Pt(111) surface, no adsorbates or surface termination groups, reaction WF6 → WF5* + F* (dissociative adsorption), 1.07 nm² cell; r2SCAN+rVV10 (remark: its electronic state is in doubt); zero-point energy correction to the activation energy from the adsorbed state: -0.02 eV; ΔE$_{ZPE}$ of the TS with respect to the separated reactants: -0.01 eV; zero-point energy correction to the adsorption energy before reaction: 0.00 eV; ZPE correction to the reaction energy, separated reactants → product: -0.02 eV
one Sc atom on free-standing monolayer 1H-TaS2 with O in place of one S of the upper face; RPBE on rev-vdW-DF2 geometries (remark: not checked against measurements); permeation barrier through the sheet from the upper side, relative to the adsorption site where the atom lands: 3.79 eV; ΔE‡ for upward passage through the sheet, relative to the landing site on the lower face: 3.38 eV
clean tungsten-terminated WC(0001) surface, etch step CH3Cl(g) → CH3 (on 3 W) + Cl (on 3 W) (CH3Cl breaking its C-Cl bond), 0.88 nm² cell; r2SCAN+rVV10; q$_{Bader}$(C, reacting atom) at the TS: -0.02 e; q$_{Bader}$(Cl, reacting atom) at the TS: -0.50 e
amorphous indium gallium zinc oxide with an atomic ratio of In:Ga:Zn = 3:1:2, Zn atom (bonded to 4 O; to 5 O without the defect; 2.60 Å from the defect) at an O vacancy holding two H (charge 0; as two H on metals; the missing O was bonded to 4 In; nearest metals In at 2.1 Å, In at 2.2 Å, In at 2.5 Å, In at 2.5 Å and Ga at 3.6 Å); r2SCAN (remark: not checked against measurements; a learned potential made the glass; with the core hole its sign may differ); initial-state Zn 1s core-level shift (CLS) from the mean Zn binding energy in the defect-free film: 0.33 eV; initial-state chemical shift of the Zn 1s XPS binding energy from the same atom's defect-free value: 0.49 eV